Computed values

compound & space group & functional & average nearest-neighbor distance around Y (CN = 7) [Å] \\
\hline
La2YNbO7 & Ama2 & r2SCAN meta-GGA & 2.365 \\